amorphous InGaZnO4 (cooled at 3 K/ps), O atom (bonded to 1 In and 2 Ga; 3.94 Å from the defect) at interstitial H (charge -1; as a hydroxyl; nearest metals Ga at 2.4 Å, In at 2.5 Å, In at 2.8 Å, In at 3.2 Å and Zn at 3.3 Å) | HSE06 on r2SCAN geometries (remark: such values missed their lab check; a learned potential made the glass; it may ionize in a larger cell; metals trap two of the electrons, and in HSE06 such forms are almost never as stable as charge +1; includes a lasting rearrangement of the glass) | quadrupole coupling C_Q of ¹⁷O 2.09 MHz
amorphous Ga₂O₃ (a-Ga₂O₃), O atom (bonded to 3 Ga; to 4 Ga without the defect; 1.92 Å from the defect) at an O vacancy (charge 0; the missing O was bonded to 3 Ga; nearest metals Ga at 1.2 Å, Ga at 1.9 Å, Ga at 2.5 Å, Ga at 3.3 Å and Ga at 3.4 Å) | LAK on r2SCAN geometries (remark: such values missed their lab check; a learned potential made the glass; includes a lasting rearrangement of the glass) | quadrupole coupling C_Q of ¹⁷O 5.08 MHz